DFT results

When cubic CsH(110) covered by β-MoTe<sub>2</sub>(001) is calculated with r²SCAN+rVV10, the shortest distance across is 3.46 Å and the interface dipole is 1.70 eV.
When a Nb<sub>3</sub>Cu/a-SiO<sub>2</sub> stack is calculated with r²SCAN with HSE06 band edges (remark: a learned potential made the glass; doubtful), the hole barrier is 5.181 eV.
We ran r²SCAN+rVV10 on an Al<sub>3</sub>Sc(111)/TiO2-ended SrTiO<sub>3</sub>(001) (cubic perovskite structure) stack and found that its spacing is 1.57 Å.
When the cubic InAs(110)/chalcopyrite AgAlTe<sub>2</sub>(110) heterointerface is calculated with HSE06 (remark: not checked against measurements), the valence offset (film less substrate) is 0.15 eV and the conduction offset (film less substrate) is -1.52 eV.
We ran r²SCAN with HSE06 band edges on the interface between CrSi and AlGaN<sub>2</sub>(0001) (remark: this method failed its lab check) and found that its electron barrier is 2.23 eV and its hole barrier is 1.96 eV.
When Pm-3m SmRh(100) on P4/nmm ThOSe(001) is calculated with r²SCAN+rVV10 with HSE06 band edges (remark: this method failed a lab check: a barrier's change between two metals on one substrate; 4f levels left out), the electron barrier is -0.08 eV and the hole barrier is 1.39 eV.
When rhombohedral CaGa<sub>2</sub>As<sub>2</sub>(20-25) covered by InSe(0001) (P-6m2) is calculated with r²SCAN+rVV10, the work of separation is 0.29 J/m², the shortest distance across is 2.72 Å and the interface dipole is 0.67 eV.
When a Fe(110)/TiSi<sub>2</sub>(111) (C49 structure) stack is calculated with r²SCAN+rVV10 (remark: this method failed its lab check), the work of separation is 3.80 J/m², the work of adhesion (at most twice the metal's surface energy) is 3.80 J/m² and the contact angle is 70 degrees.
We ran r2SCAN on SiGe<sub>3</sub> covered by a-Si<sub>2</sub>Ta<sub>2</sub>O<sub>9</sub> (remark: a learned potential made the glass; this method failed its lab check) and found that its insulator density is 4.570 g/cm³ and its insulator's optical permittivity is 2.940.
When the chalcopyrite CuInTe<sub>2</sub>(110)/tetragonal InGaSb<sub>2</sub>(112) [zincblende (110)] heterointerface, lattice match 2 is calculated with r²SCAN+rVV10 with HSE06 band edges (remark: not checked against measurements), the valence offset (film less substrate) is -0.41 eV and the conduction offset (film less substrate) is 0.31 eV.
When cubic SiGe(110) covered by double perovskite Ca<sub>3</sub>WO<sub>6</sub>(010) is calculated with r²SCAN+rVV10, the work of separation is 1.77 J/m², the shortest distance across is 1.70 Å and the interface dipole is -1.91 eV.
When the interface between Pt<sub>2</sub>Si and Si(001), with Sr segregated at the interface is calculated with r2SCAN, the interface energy is 0.25 J/m².